Within ωB97X-D3(BJ), the reactant complex (RC) for the ligand-exchange reaction MoHCl3 + AlH3 → MoH2Cl2 + AlH2Cl in the gas phase (spin multiplicity 3) is found to have a spin density summed over the first reactant's atoms of 1.93.